PN₂F₅ [P1] by rVV10 → lattice constant a 4.701 Å, lattice constant b 4.971 Å, lattice constant c 5.568 Å, density 2.012 g/cm³, mean distance to the nearest neighbour 1.463 Å
Hg4Mg3Se2Te5 [R3m] by AM05 (remark: doubtful: it includes the strain energy of another functional's geometry) → formation energy -0.49 eV per atom
Hf₂InO [R3m] by LDA → density of states within about 0.2 eV of the Fermi level 0.604 states/eV per atom, mean Fermi velocity 2.756 10⁵ m/s
Na₂SiN₂ [C2/m] by PBEsol (remark: doubtful: it relaxed to a cell whose proportions differ from the given one's by over 8%) → formation energy -0.14 eV per atom
Ti6ZnSb2 [P-62m] by optB86b-vdW → density of states within about 0.2 eV of the Fermi level 0.738 states/eV per atom
MoCr7 [I4/mmm], +2% biaxial strain in the (001) plane by r2SCAN → density of states within about 0.2 eV of the Fermi level 0.638 states/eV per atom, energy relative to the unstrained cell 16.45 meV/atom, mean in-plane stress, positive in tension 10.74 GPa
LaZrNi₂Ge₂ [P-3m1] by MACE-MPA-0 (machine-learned potential) → lowest optical phonon at the zone centre (negative if imaginary) 79.37 cm⁻¹
In₄As₂PSb [I-4], +2% equibiaxial strain in (001) by PET-MAD-S 1.6 (machine-learned potential) → lowest optical phonon at the zone centre (negative if imaginary) 54.26 cm⁻¹